Q: What does PBEsol give for GeO4Zr (space group No. 65) (-2.25% (010) biaxial strain)?
A: The energy relative to the unstrained structure is 24.68 meV per atom and the ⟨σ∥⟩ (tension positive) is -16.48 GPa.

Task: estimate the MACE-MPA-0 (machine-learned potential) result for W (space group No. 223) (+2.4% (110) biaxial strain, out-of-plane dimension fixed).
Answer: energy relative to the unstrained structure 32.55 meV per atom and ⟨σ∥⟩ (tension positive) 12.52 GPa

Task: estimate the r²SCAN result for BiCs2PSr2 (space group No. 99) (-1.5% (100) biaxial strain).
Answer: energy relative to the unstrained structure 2.496 meV per atom and ⟨σ∥⟩ (tension positive) -0.610 GPa

Task: estimate the PET-OMAD-S (machine-learned potential) result for Cs2GeHgSe4 (space group No. 121) (under uniaxial strain of -2.4% in the [110] direction).
Answer: energy relative to the unstrained structure 0.811 meV per atom and applied uniaxial stress (σ > 0 for tension) -0.310 GPa

Task: estimate the GFN1-xTB (tight binding) result for AsB2P (space group No. 115) (-0.75% (100) biaxial strain).
Answer: energy relative to the unstrained structure 1.721 meV per atom and ⟨σ∥⟩ (tension positive) -2.974 GPa

Q: What does SevenNet-0 (machine-learned potential) give for N3YZr2 (space group No. 139) (+1% (001) biaxial strain, out-of-plane dimension fixed)?
A: The energy relative to the unstrained structure is 4.382 meV per atom and the ⟨σ∥⟩ (tension positive) is 5.249 GPa.

Q: What does BLYP give for AlGa3P2Sb2 (space group No. 35) (under uniaxial strain of +1.5% in the [001] direction)?
A: The energy relative to the unstrained structure is 1.266 meV per atom and the applied uniaxial stress (σ > 0 for tension) is 1.010 GPa.

Q: What does PBEsol give for wolframite-type GaO4Ta (under uniaxial strain of +0.5% in the [100] direction)?
A: The energy relative to the unstrained structure is 0.155 meV per atom and the applied uniaxial stress (σ > 0 for tension) is 0.945 GPa.

Q: What does r²SCAN give for GeMoSi (space group No. 153) (+0.75% (0001) biaxial strain)?
A: The energy relative to the unstrained structure is 1.808 meV per atom and the ⟨σ∥⟩ (tension positive) is 2.682 GPa.

Q: What does PET-OMat-S+D3(BJ) (machine-learned potential) give for Ga5Al3TeSe7 (space group P3m1) (-2.25% biaxial strain in the (0001) plane, other dimensions held)?
A: The energy relative to the unstrained structure is 9.338 meV per atom and the ⟨σ∥⟩ (tension positive) is -2.771 GPa.

Q: What does PET-OMat-S (machine-learned potential) give for MgHg4Se4Te (space group I-4m2) (+1.2% biaxial strain in the (001) plane)?
A: The energy relative to the unstrained structure is 1.037 meV per atom and the ⟨σ∥⟩ (tension positive) is 0.446 GPa.

Q: What does PET-OMat-S (machine-learned potential) give for ZnSnBi2 (space group I-42d) (+0.75% uniaxial strain along [001])?
A: The energy relative to the unstrained structure is 0.182 meV per atom and the applied uniaxial stress (σ > 0 for tension) is 0.222 GPa.

Task: estimate the PBEsol result for BeSe2Zn (space group No. 122) (+3% shear, axes [110] and [001]).
Answer: energy relative to the unstrained structure 2.789 meV per atom and τ_shear 1.537 GPa

Task: estimate the Tersoff (force field) result for GaN (+1.5% shear, axes [0001] and [1-100]).
Answer: energy relative to the unstrained structure 0.657 meV per atom and τ_shear 1.238 GPa

Task: estimate the PET-OMat-S (machine-learned potential) result for Ba2GaAl (space group R3m) (+1.5% biaxial strain in the (0001) plane).
Answer: energy relative to the unstrained structure 2.802 meV per atom and ⟨σ∥⟩ (tension positive) 0.751 GPa

Task: estimate the SevenNet-0 (machine-learned potential) result for stannite-type CuInMn2Se4 (space group No. 121) (-2.25% (001) biaxial strain, out-of-plane dimension fixed).
Answer: energy relative to the unstrained structure 7.999 meV per atom and ⟨σ∥⟩ (tension positive) -2.279 GPa